Relaxed structures from a DFT study of interstitial Au in ScAl7N8 (Cm)

They can include metastable forms and reference structures, such as a clean host or a free molecule. Learned potentials proposed many of the starting structures, and made any amorphous part.

A periodic cell (Al28AuN32Sc4, charge +3), relaxed in r2SCAN with forces of up to 0.16 eV/Å left:
65
Lattice="-5.0116 6.3218 5.4805 5.0116 6.3218 -5.4805 -5.0257 6.3218 -5.484" pbc="T T T"
Al -1.008 11.047 -8.143
N -0.637 12.661 -7.313
Al -2.548 12.821 -7.251
Al -2.93 9.47 -7.151
N -1.039 9.47 -7.245
Al 0.037 6.448 -5.554
Sc 0.059 9.47 -5.553
Al 0.037 12.49 -5.554
N 2.171 9.47 -5.524
Sc -4.987 12.746 -5.424
N -2.901 12.689 -5.442
Sc -4.985 18.835 -5.425
Al -4.999 9.47 -5.306
N -3.128 9.469 -5.301
Al 2.564 7.905 -4.565
Al -2.149 14.172 -4.604
N -0.588 7.844 -4.524
N -5.612 7.893 -4.543
Al -2.461 7.866 -4.542
N -5.611 11.046 -4.542
Al -2.462 11.074 -4.544
N -0.589 11.095 -4.524
N -5.522 14.427 -4.4
N -5.524 17.157 -4.4
Au -4.081 15.792 -3.573
N -2.649 4.597 -2.807
Al -4.973 7.827 -2.812
N -3.095 7.814 -2.757
Al -0.005 7.927 -2.756
N 1.9 7.943 -2.766
Al -0.005 11.011 -2.756
Al -4.972 11.113 -2.812
N -3.094 11.123 -2.759
N -2.648 14.343 -2.807
Al 0.054 4.823 -2.663
N 2.021 4.836 -2.698
Al -6.017 14.215 -2.663
N -5.516 9.47 -2.169
Al -2.605 9.469 -2.013
Al -2.474 6.272 -1.879
N -0.581 6.357 -1.903
Al -7.416 9.47 -1.94
N -0.684 9.469 -1.873
N -0.58 12.581 -1.904
Al -2.474 12.666 -1.88
N -0.185 3.146 -1.774
Al -7.557 12.439 -1.77
N -5.648 12.602 -1.833
Al -2.108 3.148 -1.74
Sc -5.181 9.471 -0.199
N -3.045 6.224 -0.075
N -7.315 9.469 -0.069
N -3.046 12.717 -0.076
N -2.906 9.469 -0.048
Al -0.976 9.47 -0.05
N -7.91 12.572 0.04
Al -2.447 4.712 0.916
Al -3.149 7.808 0.883
Al -7.158 11.088 0.877
Al -3.148 11.131 0.88
N -5.184 7.737 0.953
N -5.184 11.202 0.956
N -3.112 4.675 2.714
Al -4.957 7.793 2.814
N -2.988 7.781 2.784

A periodic cell (Al28AuN32Sc4, charge +3, atomic moments summing to 1.6 μB), relaxed in r2SCAN with forces of up to 0.19 eV/Å left:
65
Lattice="-5.0116 6.3218 5.4805 5.0116 6.3218 -5.4805 -5.0257 6.3218 -5.484" pbc="T T T"
Al -0.97 11.108 -8.179
N -0.86 9.47 -7.387
N -0.63 12.677 -7.299
Al -2.892 9.469 -7.204
Al -2.547 12.817 -7.231
Sc 0.07 9.47 -5.557
Al 0.067 6.42 -5.531
N 1.967 6.413 -5.548
N 2.158 9.47 -5.522
Al 0.067 12.52 -5.532
N -3.062 9.47 -5.359
Sc -5.008 12.716 -5.427
N -2.917 12.693 -5.428
Sc -5.008 18.867 -5.427
Al -4.967 9.47 -5.343
Al 2.572 7.922 -4.558
Al -2.141 14.133 -4.552
N -0.583 7.84 -4.535
N -5.597 7.93 -4.522
Al -2.455 7.86 -4.547
N -5.598 11.009 -4.522
Al -2.456 11.079 -4.547
N -0.584 11.099 -4.536
N -5.866 14.313 -4.509
N -5.867 17.269 -4.509
Au -4.134 15.791 -3.667
N -2.636 4.637 -2.77
N -3.106 7.831 -2.764
Al -4.992 7.86 -2.778
Al -0.001 7.918 -2.766
N 1.9 7.937 -2.753
Al -0.002 11.021 -2.767
Al -4.994 11.08 -2.778
N -3.107 11.108 -2.764
N -2.636 14.302 -2.77
Al 0.085 4.823 -2.681
N 2.042 4.828 -2.672
Al -5.982 14.153 -2.698
N -5.591 9.47 -2.05
Al -2.602 9.47 -2.024
Al -2.469 6.291 -1.864
N -0.568 6.356 -1.905
Al -7.483 9.47 -1.892
N -0.676 9.47 -1.903
Al -2.47 12.649 -1.863
N -0.569 12.583 -1.905
Al -2.127 3.148 -1.753
N -0.188 3.147 -1.787
N -5.642 12.584 -1.817
Al -7.559 12.443 -1.749
N -3.045 6.205 -0.068
Sc -5.096 9.47 -0.099
N -2.95 9.469 -0.103
Al -0.985 9.469 -0.097
N -7.48 9.469 0.039
N -7.929 12.568 0.054
Al -2.44 4.696 0.923
Al -2.867 7.801 0.87
Al -7.152 11.128 0.929
Al -2.867 11.137 0.869
N -5.23 7.733 0.969
N -5.23 11.207 0.97
N -3.113 4.68 2.728
Al -4.927 7.793 2.798
N -2.969 7.789 2.809

A periodic cell (Al28AuN32Sc4, charge +1), relaxed in r2SCAN with forces of up to 0.34 eV/Å left:
65
Lattice="-5.0116 6.3218 5.4805 5.0116 6.3218 -5.4805 -5.0257 6.3218 -5.484" pbc="T T T"
Al 0.034 11.002 -8.112
N -0.634 9.422 -7.384
Al -2.514 9.455 -7.335
Al -2.457 12.614 -7.344
N -0.556 12.613 -7.311
Al -2.512 15.773 -7.336
Sc 0.02 9.333 -5.46
N 2.123 9.397 -5.471
Al -4.985 9.508 -5.497
N -3.086 9.519 -5.527
Sc -4.996 12.613 -5.489
N -2.926 12.614 -5.518
Al -4.981 15.717 -5.494
N -3.081 15.707 -5.526
N 2.747 6.291 -5.372
Al -1.137 6.296 -5.2
Al -2.428 11.041 -4.627
N -0.549 11.083 -4.566
Al -2.428 14.185 -4.624
Al 2.76 7.95 -4.473
N -5.617 10.955 -4.523
N -5.615 14.27 -4.52
N -0.882 7.874 -4.365
N -5.376 8.036 -4.438
Al -2.781 8.028 -4.438
N -5.372 17.189 -4.436
N 1.944 4.718 -2.766
N 1.942 7.865 -2.766
Al -5 10.994 -2.786
N -3.026 11.02 -2.805
Al 0.082 10.992 -2.813
Al -5 14.232 -2.78
N -3.029 14.208 -2.804
Al 0.007 4.728 -2.732
Al 0.006 7.861 -2.733
N -3.114 4.679 -2.6
Al -4.978 7.901 -2.633
N -3.115 7.906 -2.6
Al -2.228 12.617 -2.117
N -0.408 12.614 -2.069
N -0.607 6.294 -1.932
N -5.644 9.482 -1.905
Al -7.642 12.612 -1.935
N -5.716 12.612 -1.924
Al -2.411 3.105 -1.816
N -0.51 3.117 -1.835
Al -2.495 6.292 -1.809
Al -2.41 9.479 -1.814
N -0.509 9.469 -1.831
Au -4.088 12.588 -0.62
Al -4.969 6.292 0.003
N -3.03 6.29 0.023
N -2.886 9.505 0.012
Sc -4.991 9.573 0.02
N -7.977 12.614 0.011
Sc -0.116 12.613 -0.013
Al -2.46 4.692 0.908
N -5.56 7.823 0.916
Al -2.459 7.888 0.909
Al -7.79 10.879 1.042
Al -2.248 10.955 1.008
N -5.891 11.036 1.115
N -3.061 4.679 2.707
Al -4.929 7.915 2.669
N -3.06 7.903 2.708

A periodic cell (Al28AuN32Sc4, charge -1), relaxed in r2SCAN with forces of up to 0.25 eV/Å left:
65
Lattice="-5.0116 6.3218 5.4805 5.0116 6.3218 -5.4805 -5.0257 6.3218 -5.484" pbc="T T T"
Al 0.036 11.087 -8.311
N -0.401 9.448 -7.591
Al -2.254 9.505 -7.471
Al 2.35 9.477 -7.479
Al -2.429 12.602 -7.285
N -0.523 12.597 -7.273
Al -2.502 15.768 -7.286
Au -3.983 8.802 -5.896
Sc -5.028 6.46 -5.464
N 2.086 9.438 -5.509
Sc -0.072 9.485 -5.522
N -2.099 9.603 -5.493
Sc -5.004 12.468 -5.486
N -2.905 12.576 -5.462
Al -4.983 15.779 -5.473
N -3.033 15.765 -5.447
N -5.567 14.224 -4.601
Al -2.449 14.168 -4.553
N -5.603 17.287 -4.57
N -0.338 7.72 -4.451
Al -2.254 7.832 -4.519
Al -2.224 11.127 -4.5
Al 2.168 7.727 -4.425
N -5.844 10.945 -4.437
N -0.316 11.222 -4.415
N -6.05 7.787 -4.265
Al -0.005 4.73 -2.77
N 1.966 4.731 -2.763
N -3.125 4.79 -2.804
N -3.07 7.89 -2.775
Al -5.01 10.982 -2.78
N -3.077 11.01 -2.794
Al -4.963 14.147 -2.841
N -3.103 14.143 -2.786
Al -5.039 7.879 -2.739
N 1.851 7.849 -2.556
Al 0.009 7.852 -2.629
Al 0.056 11.079 -2.633
N -0.824 3.232 -2.052
Al -2.519 6.298 -1.866
N -0.647 6.274 -1.921
N -5.625 9.448 -1.916
Al -2.458 9.46 -1.862
N -5.527 12.604 -1.883
Al -2.534 12.598 -1.858
N -0.671 12.616 -1.909
N -0.558 9.467 -1.827
Al -7.426 12.628 -1.833
N -3.118 12.533 -0.053
N -3.044 6.342 -0.038
Al -4.944 6.358 0.026
Sc -4.994 9.439 0.019
N -2.929 9.448 -0.037
N -7.831 12.598 -0.006
Al -5.011 12.553 -0.043
Al -1.039 3.024 0.104
Al -2.418 7.884 0.871
Al -7.457 11.038 0.917
Al -2.447 11.027 0.88
N -5.587 11.115 0.949
Al -2.696 4.8 1.008
N -5.588 7.789 1.011
N -2.982 7.871 2.677
Al -5.014 7.909 2.833
N -3.083 4.726 2.855

A periodic cell (Al28AuN32Sc4, charge -3), relaxed in r2SCAN with forces of up to 0.12 eV/Å left:
65
Lattice="-5.0116 6.3218 5.4805 5.0116 6.3218 -5.4805 -5.0257 6.3218 -5.484" pbc="T T T"
Al -0.032 11.048 -8.207
N -0.617 9.5 -7.346
N -0.483 12.631 -7.287
Al -2.517 9.545 -7.232
Al -2.404 12.9 -7.122
N -1.917 14.558 -6.185
N 1.895 6.374 -5.516
N 2.124 9.504 -5.508
N -2.844 6.429 -5.429
Al 0.007 6.4 -5.44
Al -5.009 9.51 -5.414
N -3.068 9.479 -5.395
Sc 0.065 9.491 -5.437
Sc -4.99 12.892 -5.431
Au -3.478 15.884 -5.447
Sc -4.921 18.72 -5.387
N -2.979 12.448 -5.341
N -5.57 7.915 -4.567
Al 2.586 7.879 -4.643
N -5.605 11.073 -4.564
Al -2.464 7.95 -4.498
N -0.609 7.871 -4.469
Al -2.452 10.987 -4.471
N -0.574 11.125 -4.454
Al -2.248 13.936 -4.481
N -5.976 14.267 -4.31
N -5.991 17.383 -4.327
N 1.879 7.9 -2.947
Al -4.977 7.88 -2.78
Al -4.949 11.174 -2.822
N -3.081 4.801 -2.653
N -3.112 7.889 -2.724
Al -0.005 7.965 -2.687
Al 0.005 11.048 -2.674
N -3.09 11.126 -2.716
N -3.069 14.227 -2.733
Al -5.038 14.277 -2.726
Al 0.052 4.83 -2.579
N 1.9 4.836 -2.525
N -5.419 9.57 -2.173
Al -7.313 9.387 -2.108
Al -2.441 3.193 -1.863
N -0.662 6.401 -1.865
N -0.811 9.522 -1.919
N -0.547 3.191 -1.774
Al -2.534 6.371 -1.768
Al -2.684 9.509 -1.848
Al -7.436 12.643 -1.768
Al -2.505 12.64 -1.796
N -0.622 12.603 -1.808
N -5.543 12.671 -1.806
Al -4.981 6.287 0.045
N -3.093 6.307 0.034
Sc -5.366 9.435 -0.041
N -3.01 9.496 0.037
Al -0.796 9.495 0.1
Al -2.437 4.773 0.913
Al -2.797 7.883 1.076
Al -2.798 11.149 1.07
Al -7.285 11.287 1.082
N -5.382 11.264 1.104
N -5.345 7.703 1.199
N -3.053 4.752 2.742
Al -4.959 7.876 2.956
N -3.108 7.918 2.957

A periodic cell (Al28AuN32Sc4, charge -3, atomic moments summing to 1 μB), relaxed in r2SCAN with forces of up to 0.24 eV/Å left:
65
Lattice="-5.0116 6.3218 5.4805 5.0116 6.3218 -5.4805 -5.0257 6.3218 -5.484" pbc="T T T"
Al -0.036 11.055 -8.189
N -0.621 9.499 -7.35
N -0.493 12.639 -7.266
Al -2.52 9.544 -7.236
Al -2.407 12.921 -7.117
N -1.944 14.586 -6.198
Al -0.016 6.386 -5.456
N 1.875 6.353 -5.496
N 2.127 9.499 -5.518
Au -3.477 15.961 -5.478
N -2.825 6.432 -5.428
Al -5.008 9.493 -5.419
N -3.067 9.491 -5.398
Sc 0.068 9.492 -5.441
Sc -4.999 12.839 -5.43
Sc -4.895 18.702 -5.396
N -2.988 12.482 -5.33
N -5.575 7.908 -4.564
Al 2.579 7.873 -4.643
N -5.597 11.06 -4.572
N -0.615 7.865 -4.485
Al -2.468 7.961 -4.507
Al -2.447 11.009 -4.471
Al -2.287 14.017 -4.463
N -0.569 11.113 -4.433
N -5.931 14.283 -4.34
N -5.992 17.402 -4.305
N 1.865 7.909 -2.944
Al -4.984 7.881 -2.778
Al -4.939 11.168 -2.824
N -3.11 7.888 -2.731
Al -0.014 7.941 -2.722
N -3.075 11.108 -2.711
N -3.066 14.19 -2.668
Al -5.013 14.281 -2.73
N -3.091 4.817 -2.631
Al 0.038 4.807 -2.592
Al 0.041 11.021 -2.641
N 1.883 4.835 -2.528
N -5.408 9.569 -2.176
Al -7.317 9.423 -2.122
Al -2.441 3.176 -1.877
N -0.656 6.389 -1.875
N -0.786 9.472 -1.878
N -0.543 3.178 -1.777
Al -2.531 6.383 -1.764
Al -2.678 9.495 -1.843
Al -7.434 12.63 -1.782
Al -2.495 12.62 -1.776
N -0.611 12.587 -1.803
N -5.542 12.667 -1.823
N -3.085 6.321 0.027
Sc -5.363 9.424 -0.038
N -3.002 9.503 0.047
Al -4.984 6.284 0.067
Al -0.809 9.537 0.124
Al -2.433 4.773 0.882
Al -2.769 7.883 1.071
N -5.444 11.239 1.087
Al -2.787 11.158 1.084
Al -7.325 11.294 1.118
N -5.357 7.7 1.195
N -3.033 4.784 2.672
Al -4.958 7.861 2.947
N -3.098 7.915 2.944

A periodic cell (Al28AuN32Sc4, charge -2, atomic moments summing to 0.5 μB), relaxed in r2SCAN with forces of up to 0.58 eV/Å left:
65
Lattice="-5.0116 6.3218 5.4805 5.0116 6.3218 -5.4805 -5.0257 6.3218 -5.484" pbc="T T T"
Al 0.072 11.055 -8.357
N -0.436 9.443 -7.679
Al -2.282 9.443 -7.522
N -0.51 12.537 -7.304
Al -2.415 12.584 -7.304
Al -2.508 15.765 -7.247
Au -4.229 9.435 -5.85
N -2.088 9.446 -5.617
Sc -0.049 9.443 -5.604
N -2.861 6.327 -5.479
Sc -4.989 6.604 -5.476
N 2.133 9.442 -5.499
Sc -4.987 12.28 -5.48
N -2.861 12.559 -5.48
Al -4.957 15.765 -5.474
N -3.008 15.765 -5.419
Al -2.312 7.876 -4.588
Al -2.311 11.013 -4.587
Al -2.437 14.138 -4.56
N -5.53 14.184 -4.642
N -5.531 17.344 -4.641
Al 2.132 7.702 -4.406
N -0.306 7.754 -4.433
N -0.308 11.13 -4.433
N -6.075 7.744 -4.144
N -6.072 11.135 -4.149
Al -4.94 14.153 -2.877
N -3.08 4.744 -2.782
Al 0.063 4.738 -2.813
N 2.023 4.738 -2.829
N -3.067 7.88 -2.789
N -3.068 11.007 -2.789
N -3.08 14.142 -2.782
Al -5.011 7.85 -2.659
Al -5.012 11.03 -2.66
Al -0.009 7.84 -2.603
Al -0.008 11.046 -2.603
N -0.685 3.121 -2.493
N 1.839 7.85 -2.528
Al -2.445 3.121 -1.999
N -0.641 6.241 -1.919
Al -2.503 6.274 -1.875
Al -2.503 12.613 -1.874
N -0.64 12.645 -1.917
N -5.605 9.441 -1.849
Al -2.48 9.444 -1.845
N -0.593 9.443 -1.804
Al -7.426 12.624 -1.822
N -5.521 12.668 -1.829
N -3.086 6.343 -0.071
N -3.089 12.543 -0.072
Al -4.978 6.277 -0.037
N -2.932 9.443 -0.017
Al -4.981 12.607 -0.041
Sc -5.018 9.443 0.142
Al -1.12 3.117 0.639
Al -2.383 7.848 0.843
Al -2.383 11.038 0.842
N -5.591 7.675 0.907
Al -7.449 11.07 0.92
N -5.592 11.211 0.907
Al -2.877 4.862 1.074
Al -4.949 7.825 2.668
N -2.989 7.826 2.652
N -3.172 4.715 2.95

A periodic cell (Al28AuN32Sc4, atomic moments summing to 0.7 μB), relaxed in r2SCAN with forces of up to 0.31 eV/Å left:
65
Lattice="-5.0116 6.3218 5.4805 5.0116 6.3218 -5.4805 -5.0257 6.3218 -5.484" pbc="T T T"
Al 0.054 11.077 -8.302
N -0.411 9.45 -7.569
Al -2.258 9.495 -7.487
Al 2.366 9.458 -7.455
Al -2.426 12.593 -7.293
N -0.521 12.598 -7.299
Al -2.503 15.767 -7.294
Au -4.033 8.879 -5.948
Sc -5.019 6.411 -5.466
N -2.164 9.546 -5.461
Sc -0.088 9.467 -5.511
N 2.073 9.451 -5.495
Sc -5.002 12.494 -5.476
N -2.904 12.567 -5.471
Al -4.981 15.776 -5.478
N -3.034 15.765 -5.456
N -5.571 14.237 -4.584
Al -2.462 14.166 -4.565
N -5.594 17.288 -4.563
Al -2.258 7.817 -4.507
Al -2.246 11.119 -4.496
N -0.352 7.71 -4.45
Al 2.216 7.733 -4.442
N -5.866 10.993 -4.418
N -0.341 11.21 -4.432
N -5.968 7.848 -4.328
Al 0.013 4.728 -2.762
N 1.97 4.721 -2.765
N -3.096 4.762 -2.791
N -3.072 7.886 -2.778
Al -5.012 10.998 -2.767
N -3.079 11.012 -2.788
N -3.092 14.146 -2.782
Al -4.959 14.151 -2.827
Al -5.024 7.884 -2.741
Al 0.025 7.841 -2.639
N 1.881 7.841 -2.59
Al 0.046 11.065 -2.64
N -0.763 3.187 -1.978
Al -2.513 6.298 -1.864
N -0.637 6.265 -1.913
N -5.627 9.451 -1.93
Al -2.454 9.454 -1.862
N -5.526 12.61 -1.86
Al -2.525 12.596 -1.857
N -0.655 12.619 -1.913
N -0.552 9.454 -1.831
Al -7.426 12.625 -1.829
Al -4.961 6.354 0.004
N -3.061 6.354 -0.043
Sc -4.993 9.442 0
N -2.927 9.451 -0.036
Al -4.992 12.549 -0.026
N -3.094 12.538 -0.044
N -7.864 12.615 -0.001
Al -1.076 3.108 0.151
Al -2.422 7.887 0.871
Al -7.463 11.038 0.912
Al -2.442 11.019 0.883
Al -2.728 4.837 1.022
N -5.602 7.791 0.987
N -5.593 11.104 0.962
N -3.001 7.865 2.684
Al -5.009 7.866 2.762
N -3.097 4.73 2.859

A periodic cell (Al28AuN32Sc4, charge +2, atomic moments summing to 0.8 μB), relaxed in r2SCAN with forces of up to 0.36 eV/Å left:
65
Lattice="-5.0116 6.3218 5.4805 5.0116 6.3218 -5.4805 -5.0257 6.3218 -5.484" pbc="T T T"
Al 0.036 11.001 -8.119
N -0.626 9.43 -7.378
Al -2.508 9.462 -7.335
Al -2.456 12.614 -7.35
N -0.539 12.613 -7.308
Al -2.508 15.765 -7.336
Sc 0.015 9.355 -5.455
N 2.116 9.398 -5.47
Al -4.986 9.513 -5.503
N -3.082 9.525 -5.522
Sc -4.996 12.613 -5.486
N -2.918 12.614 -5.523
Al -4.983 15.712 -5.501
N -3.079 15.702 -5.522
N 2.732 6.29 -5.391
Al -1.154 6.297 -5.213
Al -2.437 11.048 -4.618
N -0.56 11.089 -4.551
Al -2.437 14.179 -4.617
Al -2.807 8.023 -4.459
Al 2.76 7.952 -4.477
N -5.617 10.954 -4.523
N -5.615 14.272 -4.521
N -0.873 7.862 -4.364
N -5.372 8.035 -4.444
N -5.368 17.19 -4.443
N 1.951 4.721 -2.77
N 1.95 7.863 -2.771
Al -5.018 10.987 -2.785
N -3.039 11.034 -2.775
Al 0.093 10.986 -2.808
Al -5.016 14.236 -2.782
N -3.04 14.194 -2.776
Al 0.021 4.729 -2.72
Al 0.02 7.857 -2.721
N -3.094 4.679 -2.617
Al -4.977 7.903 -2.639
N -3.096 7.906 -2.615
Al -2.196 12.617 -2.113
N -0.382 12.614 -2.068
N -0.604 6.293 -1.931
N -5.638 9.474 -1.898
Al -7.659 12.612 -1.944
N -5.733 12.611 -1.919
Al -2.409 3.104 -1.809
N -0.509 3.118 -1.838
Al -2.488 6.293 -1.809
Al -2.408 9.48 -1.807
N -0.509 9.467 -1.836
Au -4.106 12.59 -0.639
Al -4.97 6.291 0.013
N -3.031 6.292 0.021
Sc -4.997 9.55 0.026
N -2.895 9.506 0.013
N -7.985 12.615 0.007
Sc -0.117 12.612 -0.017
Al -2.46 4.693 0.908
N -5.571 7.816 0.929
Al -2.459 7.889 0.91
Al -7.82 10.885 1.018
Al -2.247 10.951 1.006
N -5.883 11.05 1.116
N -3.054 4.67 2.708
Al -4.917 7.92 2.673
N -3.052 7.912 2.709

A periodic cell (Al28AuN32Sc4, charge +4, atomic moments summing to 0.8 μB), relaxed in r2SCAN with forces of up to 0.18 eV/Å left:
65
Lattice="-5.0116 6.3218 5.4805 5.0116 6.3218 -5.4805 -5.0257 6.3218 -5.484" pbc="T T T"
Al -0.973 11.101 -8.145
N -0.901 9.482 -7.304
N -0.617 12.684 -7.283
Al -2.879 9.482 -7.169
Al -2.526 12.834 -7.218
N 1.995 6.412 -5.524
Al 0.068 6.468 -5.531
Sc 0.088 9.482 -5.517
N 2.186 9.482 -5.496
Al 0.068 12.497 -5.531
N -2.886 6.271 -5.414
Sc -4.973 12.739 -5.405
N -2.887 12.694 -5.414
Sc -4.973 18.869 -5.405
Al -4.952 9.482 -5.295
N -3.06 9.482 -5.324
N -5.581 7.926 -4.504
Al -2.439 7.882 -4.521
N -0.568 7.854 -4.501
Al 2.591 7.927 -4.533
N -5.581 11.038 -4.504
Al -2.439 11.083 -4.521
N -0.569 11.111 -4.502
Al -2.114 14.135 -4.547
N -5.495 14.437 -4.4
N -5.494 17.171 -4.4
Au -4.056 15.804 -3.58
N -2.647 4.608 -2.775
Al -4.968 7.857 -2.768
Al -4.968 11.107 -2.768
N -2.647 14.357 -2.775
N 2.065 4.843 -2.678
N -3.087 7.843 -2.734
Al 0.007 7.93 -2.732
N 1.91 7.947 -2.734
Al 0.007 11.034 -2.733
N -3.087 11.122 -2.734
Al -5.984 14.185 -2.665
Al 0.087 4.835 -2.634
N -5.566 9.482 -2.068
Al -2.572 9.483 -1.993
Al -2.466 6.294 -1.851
N -0.572 6.359 -1.883
Al -7.463 9.482 -1.905
N -0.66 9.482 -1.856
N -0.571 12.605 -1.883
Al -2.466 12.671 -1.851
N -0.157 3.16 -1.753
N -5.628 12.602 -1.802
Al -2.086 3.161 -1.709
Al -7.537 12.452 -1.737
Sc -5.128 9.482 -0.126
N -3.016 6.232 -0.043
N -7.374 9.482 0.021
N -2.897 9.482 -0.023
Al -0.956 9.482 -0.042
Al -2.421 4.715 0.948
Al -3.115 7.814 0.903
Al -7.126 11.152 0.933
Al -3.116 11.151 0.902
N -5.166 7.745 0.985
N -5.166 11.22 0.985
N -3.102 4.696 2.747
Al -4.924 7.808 2.846
N -2.947 7.8 2.803

A periodic cell (Al28AuN32Sc4, charge +5), relaxed in r2SCAN with forces of up to 0.18 eV/Å left:
65
Lattice="-5.0116 6.3218 5.4805 5.0116 6.3218 -5.4805 -5.0257 6.3218 -5.484" pbc="T T T"
Sc 0.038 12.566 -10.891
Al -0.959 11.115 -8.174
N -0.445 9.483 -7.515
N -0.618 12.677 -7.282
Al -3.127 9.482 -7.196
Al -2.521 12.824 -7.208
N 2.002 6.41 -5.511
Al 0.075 6.477 -5.537
Sc 0.122 9.484 -5.519
N 2.199 9.482 -5.47
Al 0.076 12.488 -5.536
N -2.891 6.285 -5.412
N -3.022 9.482 -5.37
Sc -4.975 12.72 -5.414
N -2.893 12.679 -5.413
Al -4.95 9.483 -5.261
N -5.58 7.935 -4.486
Al -2.435 7.888 -4.523
N -0.566 7.861 -4.515
Al 2.592 7.927 -4.507
N -5.58 11.031 -4.486
Al -2.435 11.077 -4.523
N -0.567 11.105 -4.514
Al -2.114 14.097 -4.535
N -5.477 14.436 -4.431
N -5.47 17.171 -4.43
Au -4.022 15.802 -3.627
N -2.622 4.611 -2.762
N -2.622 14.355 -2.761
N 2.093 4.803 -2.673
Al 0.047 4.853 -2.654
Al -4.986 7.867 -2.746
N -3.101 7.853 -2.736
Al -0.001 7.934 -2.74
N 1.898 7.937 -2.711
Al -0.001 11.032 -2.74
Al -4.986 11.096 -2.746
N -3.1 11.111 -2.735
Al -5.971 14.173 -2.693
N -5.623 9.482 -2.02
Al -2.574 9.482 -1.995
N -0.587 6.364 -1.89
Al -7.522 9.481 -1.853
N -0.668 9.483 -1.87
N -0.586 12.601 -1.888
N -0.139 3.159 -1.756
Al -2.48 6.312 -1.838
N -5.63 12.61 -1.803
Al -2.48 12.654 -1.84
Al -2.09 3.161 -1.684
Al -7.532 12.461 -1.727
Sc -5.144 9.482 -0.106
Al -0.955 9.483 -0.062
N -3.01 6.234 -0.029
N -2.906 9.484 -0.024
N -7.515 9.482 0.144
Al -3.118 7.821 0.898
Al -3.12 11.146 0.899
Al -7.124 11.188 0.945
Al -2.42 4.716 0.973
N -5.173 7.736 0.977
N -5.171 11.229 0.978
N -3.114 4.705 2.77
Al -4.962 7.788 2.825
N -2.919 7.838 2.808

A periodic cell (Al28AuN32Sc4, charge +3), relaxed in r2SCAN with forces of up to 0.22 eV/Å left:
65
Lattice="-5.0116 6.3218 5.4805 5.0116 6.3218 -5.4805 -5.0257 6.3218 -5.484" pbc="T T T"
Al -0.002 11.09 -8.241
N -0.622 9.518 -7.458
Al -2.497 9.568 -7.47
N -0.549 12.647 -7.295
Al -2.448 12.67 -7.338
N -3.208 9.897 -5.787
Sc -4.954 6.403 -5.495
Sc -0.024 9.518 -5.51
N 2.064 9.529 -5.507
N -3.004 12.72 -5.538
N -3.114 15.713 -5.538
Al 2.553 7.964 -4.573
Al -2.476 11.219 -4.581
Al -2.485 14.218 -4.561
N -0.472 7.788 -4.486
N -5.549 8.106 -4.492
N -5.662 11.065 -4.521
N -0.612 11.175 -4.496
N -5.647 14.327 -4.532
N -5.557 17.353 -4.539
Au -2.895 8.501 -4.404
Al -1.624 6.484 -3.864
Al 0.067 4.736 -2.761
N -3.08 4.786 -2.77
N 1.935 4.837 -2.828
N 1.987 7.929 -2.752
Al -5.006 11.08 -2.778
N -3.09 11.053 -2.768
Al -4.993 14.27 -2.788
N -3.092 14.259 -2.765
Al -5.068 7.942 -2.66
Al 0.128 8.011 -2.694
Al 0.024 11.123 -2.731
N -3.144 7.853 -2.458
N -0.754 6.37 -2.104
Al -2.474 3.17 -1.868
N -0.587 3.201 -1.903
Al -7.52 9.519 -1.86
N -5.646 9.54 -1.918
N -5.528 12.682 -1.877
Al -2.473 12.682 -1.896
N -0.604 12.685 -1.935
Al -2.438 9.527 -1.775
N -0.542 9.522 -1.837
Al -7.432 12.681 -1.819
Al -2.659 6.262 -1.632
Al -0.117 3.301 -0.078
Sc -0.048 6.372 -0.076
Al -4.853 12.656 -0.146
Al -5.035 6.355 0.049
Sc -5.016 9.54 0.01
N -2.947 9.536 0.03
Al -0.029 9.493 0
N -2.976 12.689 -0.047
N -3.1 6.331 0.123
N -7.876 12.555 0.06
Al -7.67 10.861 0.865
Al -2.413 11.118 0.89
Al -2.506 4.758 0.997
N -5.619 7.864 0.967
Al -2.496 7.943 0.972
N -5.695 11.264 0.976
Al -4.988 7.916 2.727
N -3.086 4.784 2.792
N -3.082 7.925 2.783

A periodic cell (Al28AuN32Sc4, charge +3), relaxed in r2SCAN with forces of up to 0.21 eV/Å left:
65
Lattice="-5.0116 6.3218 5.4805 5.0116 6.3218 -5.4805 -5.0257 6.3218 -5.484" pbc="T T T"
Al 0.081 11.197 -8.236
N -0.709 9.504 -7.678
Al -2.644 9.501 -7.266
Al -2.43 12.676 -7.338
N -0.534 12.697 -7.323
Au -4.484 15.647 -5.813
N 1.893 6.477 -5.587
Sc -0.044 9.501 -5.621
N 2.032 9.508 -5.565
Al -0.016 6.421 -5.547
Al -5.012 9.501 -5.482
N -3.063 9.5 -5.466
Al 0.001 12.582 -5.523
N -2.905 12.661 -5.502
Al -2.488 7.92 -4.552
N -0.616 7.882 -4.575
N -5.606 8.005 -4.555
Al 2.55 7.971 -4.622
N -5.606 11.007 -4.558
N -0.604 11.114 -4.555
Al -2.478 11.073 -4.548
Al -2.293 14.139 -4.548
N -5.806 14.235 -4.485
N -5.852 17.519 -4.401
N -3.052 4.756 -2.803
Al -4.968 7.925 -2.799
Al 0.032 7.864 -2.841
N 1.952 7.909 -2.788
Al -4.959 11.08 -2.806
Al 0.035 11.112 -2.812
Al -4.913 14.164 -2.767
N -3.039 14.249 -2.811
Al 0.021 4.78 -2.716
N 1.915 4.773 -2.709
N -3.085 7.924 -2.74
N -3.074 11.073 -2.739
N -0.621 6.351 -1.97
Al -7.393 9.497 -2.015
N -5.55 9.508 -2.026
N -0.637 9.472 -2.025
N -0.617 12.638 -1.961
Al -2.43 3.181 -1.888
N -0.519 3.173 -1.862
Al -2.494 6.341 -1.89
Al -7.447 12.639 -1.864
N -5.549 12.649 -1.889
Al -2.489 12.66 -1.889
Al -2.507 9.497 -1.82
N -3.097 6.221 -0.093
Sc 0.03 6.35 -0.052
N -7.5 9.502 0.029
Sc -5.122 9.506 -0.033
N -7.919 12.65 -0.03
N -2.914 9.517 0.13
Al -2.464 4.715 0.868
Al -2.849 7.729 0.882
Al -7.325 11.174 0.937
Al -2.832 11.321 0.902
N -5.405 7.757 0.98
N -5.422 11.251 0.967
Al -1.371 9.548 1.447
N -3.063 4.758 2.702
Al -4.98 7.887 2.775
N -3.073 7.904 2.757
Sc -4.989 6.314 5.449
